According to r2SCAN + T-matrix and Boltzmann transport, a vacant Ga lattice site in ZnInGaO₄ (space group R3m, No. 160) (single-mode RTA at T = 300 K, ordered approximant, net defect charge -3 e, 1×10²⁶ defects/m³, e-ph scattering omitted) (remark: this method missed its lab check on dopants that give free carriers; the defect's scattering is probably a little low; the real, disordered material conducts heat much less well; a lower structure may have been missed; this charge state may not be the stable one) has a phonon frequency at 50% thermal conductivity accumulation of 1.3 THz and a mean free path below which phonons carry 50% of the heat of 240 nm.
According to RPBE//rev-vdW-DF2, the dissociation of adsorbed CH₃CHO into adsorbed CH₃CO and H on Cu(111) has a transition-state energy relative to the gas-phase reactant of 1.26 eV.